First-principles data

r2SCAN+rVV10 gives orthorhombic AlS4V (I222, orthorhombic) a compression modulus of 18 GPa.

r2SCAN+D4 gives rhombohedral NbP4Si2 (R3m, rhombohedral) a density of 3.35 g/cm3, an energy relative to competing phases of 58 meV per atom and a DOS(EF) of 0.26 per eV per atom.

DFT-r2SCAN gives trigonal Na6NiSi2 (P-3m1, trigonal) an RMS Fermi velocity vF,rms of 7.39 10⁵ m/s and an intermediate-to-minimum plasma frequency ratio of 1.5.

DFT-r2SCAN gives BaAg8 (Imm2) a net magnetization of 0.00 Bohr magnetons per atom.

r2SCAN, for the best-conducting or the mean polarisation predicts that Zr4C3Br2 (P-3m1) (remark: above a zero of ε1 at 1.67 eV that is too damped to count) has a lowest plasmon energy (best-conducting or mean polarization) of 19.99 eV.

DFT-r2SCAN predicts that tetragonal Al2BeN4Si (I-4, tetragonal) (temperature: 300) has a phonon thermal conductivity κph in the direction where it is highest, from the Boltzmann equation with r2SCAN at room temperature of 136.50 W/m·K, an average LTC at room temperature excluding isotope scattering, from r2SCAN Boltzmann transport calculations of 133.76 W/m·K, a proportion of heat-carrying phonon scattering due to four-phonon interactions in an r2SCAN BTE calculation at room temperature of 2.0 %, a phonon mean free path at 50% cumulative lattice thermal conductivity at room temperature (BTE, r2SCAN) of 179.9 nm, a phononic thermal conductivity κph parallel to the crystallographic a axis at room temperature from the BTE at the r2SCAN level of 136.50 W/m·K and a lattice thermal cond. κ_latt ∥ b (T = 300 K, r2SCAN, Boltzmann eq.) of 136.50 W/m·K.

DFT-r2SCAN gives the (001) surface of tetragonal Bi2Mo3 (I4/mmm, tetragonal) a workfunction of 3.77 eV.

r2SCAN+rVV10 gives orthorhombic AgBi9Mg4Sr9 (Pmc2_1, orthorhombic) a V/N of 33.8 Å³ per atom.